Calculated properties

wurtzite gallium nitride (P6₃mc), defect pair of a fluorine interstitial defect and gallium-site manganese (Fᵢ–Mn_Ga), charge +1, spin 1, about Cs symmetry, nucleus: Ga with 4 N at 1.92 to 1.97 Å, 3.22 Å from the atom with the most spin, mean of 2 alike
functional: DD-PBE0 on HSE06 geometries
remark: may be spin-contaminated
⁶⁹Ga nuclear quadrupole coupling eQV_zz/h: 16.5 MHz
spin density integrated over the atom's Voronoi cell: 0.005 electrons